| Formula | Space group | Case | Functional | Result |
|---|---|---|---|---|
| orthorhombic C$_6$H$_2$Cl$_2$N$_2$O | #19 | with the lattice vectors of C$_6$H$_2$Br$_2$N$_2$O | DD-r2SCANH | calculated smallest valence-to-conduction band gap at the same k-point 4.485 eV |
| trigonal CGe$_3$Si$_2$ | #156 | under an applied pressure of 4 GPa | PBEsol | density of electronic states g(E) within roughly 0.4 eV on either side of the Fermi level 0.160 states/eV per atom |
| orthorhombic Cu$_2$HgS$_2$Se$_2$Si | #42 | - | HSE06 | formation energy -0.46 eV per atom |
| Ba4Au2AsP | P2/m | - | PBEsol | θ$_D$ from elastic constants 154.2 K |
| tetragonal AlK$_2$O$_6$Ta | #123 | P4/mmm chemical order, 67% hetero-pairs | HSE06 | calculated E$_{gap}$ 0.00 eV |
| monoclinic Ag$_2$CdGeSTe$_3$ | #8 | Cm chemical order, 50% hetero-pairs | r2SCAN | effective mass of electrons 0.08 m_e |
| monoclinic HgN$_3$ | #14 | under an applied pressure of 1 GPa | HSE06+D3 | calculated smallest valence-to-conduction band gap at the same k-point 3.443 eV |
| cubic KLaO$_6$Ta$_2$ | #225 | - | LDA | density of electronic states g(E) within roughly 0.2 eV on either side of the Fermi level 0.293 states/eV per atom |